ZrPtSi [Pnma, orthorhombic], dilute limit of Sb doping by r²SCAN (remark: it replaces Si) => heat of solution at saturation 0.95 eV, change of volume 10.5 Å³ per solute atom
Sc₃PtSi₃ [Pnma, orthorhombic], dilute limit of Ca doping by r²SCAN (remark: it replaces Sc) => heat of solution at saturation 0.45 eV, change of volume 7.6 Å³ per solute atom
In₄As₃Se [I4̄2m, tetragonal], dilute point defect N_Se by r2SCAN+rVV10 => heat of solution at saturation -0.32 eV, change of volume -49.4 Å³ per solute atom
ordered TiGe₀.₂₅Si₁.₇₅ [I2₁2₁2₁, orthorhombic], dilute limit of As doping by r²SCAN (remark: it replaces Ge) => heat of solution at saturation 0.19 eV, change of volume -0.5 Å³ per solute atom
Mn₃IrGe [P2₁3, cubic], dilute limit of Zn doping by r²SCAN (remark: it replaces Mn) => heat of solution at saturation 0.10 eV, change of volume 0.4 Å³ per solute atom
Ti₄BN₂ [Cmcm, orthorhombic], dilute limit of Ni doping by r²SCAN (remark: it replaces B) => heat of solution at saturation 0.44 eV, change of volume 6.0 Å³ per solute atom
SrAg₄Sb₂ [R3̄m, rhombohedral], dilute limit of Sn doping by r²SCAN (remark: it replaces Sb) => heat of solution at saturation 0.49 eV, change of volume 0.6 Å³ per solute atom
alpha-Zr₅Si₄, dilute limit of V doping by r²SCAN (remark: it replaces Zr) => heat of solution at saturation 0.41 eV, change of volume -10.2 Å³ per solute atom
TbAgPb [P6₃mc, hexagonal], dilute limit of Al doping by r²SCAN (remark: it replaces Pb) => heat of solution at saturation -0.11 eV, change of volume -8.7 Å³ per solute atom
D019 Mn₃Ge, dilute limit of Sc doping by r²SCAN (remark: it replaces Mn) => heat of solution at saturation 1.36 eV, change of volume 16.5 Å³ per solute atom
Ti₄C₃N [Pm3̄m, cubic], dilute limit of Ir doping by r²SCAN (remark: it replaces Ti) => heat of solution at saturation 2.50 eV, change of volume -0.2 Å³ per solute atom
FeNi₈ [I4/mmm, tetragonal], dilute limit of Al doping by r²SCAN (remark: it replaces Fe) => heat of solution at saturation 0.25 eV, change of volume 0.7 Å³ per solute atom